Computed values

With DFT-r2SCAN, we obtain for SnCu4Ni [Pmmn, no. 59] a ΔHf of 0.04 eV/atom.
Calculations on Al9Mn2Sr [P6/mmm, no. 191] with DFT-r2SCAN yield a ΔHf of -0.20 eV/atom.
With DFT-r2SCAN, we obtain for Co4HfSc3 [Pmmm, no. 47] a ΔHf of -0.34 eV/atom.
Calculations on Ca3Sr3As4P2 [P-62m, no. 189] with r2SCAN+rVV10 yield a ΔHf of -1.28 eV/atom.